Computed values

Ni12Pd2Si7 (space group P-6) by r2SCAN meta-GGA -> resistivity times mean free path along worst axis 19.9 ×10⁻¹⁶ Ω m²